1. Fr5Br2I3 in C2/m: DFT-PBEsol theoretical band gap 3.49 eV